Simulation summary

r²SCAN ΔSCF run on β-Ga₂O₃, pair made of a substitutional Be impurity at the Ga site and a substitutional S impurity at the O site, charge +1, on the Ga site with 4 O at 1.84 to 1.87 Å and the O site with 3 Ga at 1.84 to 1.94 Å, atom: Be with 3 O at 1.60 to 1.65 Å and 1 S at 2.14 Å, part of the defect (remark: such values missed their lab check, which had only other elements) finished: ΔE_B(Be 1s) relative to Be_Ga (q = -1) = 0.46 eV
r²SCAN ΔSCF run on bromellite (BeO), pair made of a substitutional B impurity at the Be site and a H interstitial defect, charge -2, atom: Be with 3 O at 1.56 to 1.71 Å, 1 B at 1.85 Å and 1 Be at 2.09 Å, 1.9 Å from the defect (remark: such values missed their lab check, which had only other elements) finished: Be 1s binding energy shift with respect to the pristine bulk = -3.28 eV
PBEsol ΔSCF on r²SCAN geometries run on hexagonal GaN, pair made of a substitutional Be impurity at the Ga site and a N vacancy defect, charge 0, atom: Be with 3 N at 1.70 Å, part of the defect (remark: such values missed their lab check, which had only other elements) finished: ΔE_B(Be 1s) relative to Be_Ga (q = -1) = 0.69 eV
PBEsol ΔSCF on r²SCAN geometries run on 4H-SiC, pair made of a substitutional Be impurity at the Si site and a substitutional F impurity at the C site, 4H polytype, charge +1, on the C site with 4 Si at 1.89 Å and the Si site with 4 C at 1.89 to 1.90 Å, atom: Be with 3 C at 1.79 to 1.80 Å, part of the defect (remark: such values missed their lab check, which had only other elements) finished: ΔE_B(Be 1s) relative to Be_Si (q = -2) = 1.77 eV
PBEsol ΔSCF on r²SCAN geometries run on zincblende InP [F-43m, #216], pair made of a substitutional Be impurity at the In site and a substitutional S impurity at the P site, charge 0, atom: Be with 3 P at 2.22 Å and 1 S at 2.36 Å, part of the defect (remark: such values missed their lab check, which had only other elements; one k-point can split like atoms by about 0.3 eV) finished: ΔE_B(Be 1s) relative to Be_In (q = -1) = 0.71 eV